HSE06-D3(BJ) on r2SCAN+rVV10 geometries run on a bilayer of α-In2Se3 (fourfold side down) sliding from AbBcA BcCaB to AbBcA CaAbC stacking, sites lettered from the bottom, anions in capitals (remark: not checked against measurements; a layer's own planes slip at some shifts, so it may keep its form only by symmetry) finished: change in the electrostatic potential jump, upper minus lower vacuum = -10.8 mV, switchable 2D polarization (half the absolute change in out-of-plane dipole moment per unit area) = 0.048 pC/m
HSE06-D3(BJ) on r2SCAN+rVV10 geometries run on a parallel bilayer of MoS2 sliding from AbA BcB to AbA CaC stacking, sites lettered from the bottom, anions in capitals (remark: not checked against measurements) finished: change in the electrostatic potential jump, upper minus lower vacuum = 99.4 mV, switchable 2D polarization (half the absolute change in out-of-plane dipole moment per unit area) = 0.440 pC/m
HSE06-D3(BJ) on r2SCAN+rVV10 geometries run on bilayer of H-WSTe (Te-W-S from the bottom) on MoSe2 sliding from AbA BaB to AbA CbC stacking, bottom-up stacking notation, uppercase anions, strained into a commensurate 1×1 cell (remark: not checked against measurements) finished: change in the electrostatic potential jump, upper minus lower vacuum = 12.7 mV, switchable 2D polarization (half the absolute change in out-of-plane dipole moment per unit area) = 0.056 pC/m
LDA run on parallel bilayer of SnS2 on H-MoTe2 sliding from AbA BcA to AbA CaB stacking, bottom-up stacking notation, uppercase anions, strained into a commensurate 1×1 cell (remark: not checked against measurements; rough, as the gap is nearly or fully closed) finished: change in the electrostatic potential jump, upper minus lower vacuum = 173.7 mV, switchable 2D polarization (half the absolute change in out-of-plane dipole moment per unit area) = 0.769 pC/m, sliding barrier (out of AbA BcA stacking) = 49.97 meV per unit cell, sliding barrier per area (out of AbA BcA stacking) = 4.619 meV/Å², E_barrier for sliding from AbA CaB = 3.93 meV per unit cell, peak interlayer shear stress (out of AbA BcA stacking) = 843 MPa